low-density non-crystalline InGaZnO<sub>4</sub> (mass density 5.24 g/cm³), O atom (bonded to 1 In, 1 Ga and 2 Zn at 1.89 to 2.21 Å), quenched, defect-free, sample ID 1 | DFT-r2SCAN (remark: such values missed their lab check; a learned potential made the glass; the sign means little, as η is near 1) | quadrupole coupling C_Q of ¹⁷O 1.75 MHz | field-gradient asymmetry η 0.90